Formula	Symmetry	Case	Method	Result
ordered Cs2AuBr0.75Cl0.25	R-3m, #166	-	r2SCAN+rVV10	Cl 3p orbital occupancy per atom 5.8; centroid of the occupied Cl 3p PDOS (E_VBM = 0) -1.72 eV
scheelite-type RbIO4	-	-	r2SCAN	theoretical energy band gap 3.26 eV
C15H14O2	P-1, #2	-	r2SCAN with spin–orbit coupling	spin-splitting energy ΔE (VB) 0.00 meV; spin-splitting parameter α of the valence band 0.00 eV Å; CB spin splitting 0.00 meV; spin-splitting coefficient α_CB 0.00 eV Å
Dy6Co2Al	Immm, #71	-	r2SCAN	compression modulus 55 GPa
Ir3Zn5	I4/mmm	-	r2SCAN	optical absorption per unit volume of a small spherical particle in water between 400 and 700 nm 18 μm²/μm³; optical absorption per unit volume of a small spherical particle in water between 700 and 1350 nm 5.2 μm²/μm³
Sc4Rh2PtIn	R-3m	-	r2SCAN	product of resistivity and electron mean free path along the least favourable axis 12.7 ×10⁻¹⁶ Ω m²
orthorhombic RuB2	-	-	r2SCAN	product of resistivity and electron mean free path along the least favourable axis 26.4 ×10⁻¹⁶ Ω m²
Ti5Nb2Mo2	C2/m, #12	-	r2SCAN	L* 79; a* value 2; b* (CIELAB color) 2; C*_ab 3
CrSnO(BO3)	Pnma, #62	Sn-119 Mossbauer data	r2SCAN	isomeric shift of Sn referred to CaSnO3 or SnO2 3.04 mm/s; Sn Mössbauer ΔE_Q 1.54 mm/s; V_zz(Sn) -18.2 ×10²¹ V/m²; η of the EFG at Sn 0.32
V5Mn4Fe	P4/mmm, #123	-	r2SCAN	product of resistivity and electron mean free path along the least favourable axis 12.7 ×10⁻¹⁶ Ω m²; spin polarization of the current 63 %
CeGa2Al2	I4/mmm, #139	-	r2SCAN	NN Ga–Ga separation 2.51 Å; shortest Ga–Al bond length 2.60 Å; shortest Ce–Ga bond length 3.24 Å
C7H11NO3S	Cc, #9	-	r2SCAN+rVV10	V_zz(N) -11.3 ×10²¹ V/m²; η of the EFG at N 0.11; magnitude of the N quadrupole coupling constant 5.58 MHz; N NQR frequency ν_NQR (highest line) 4.34 MHz; V_zz(S) -3.48 ×10²¹ V/m²; η of the EFG at S 0.97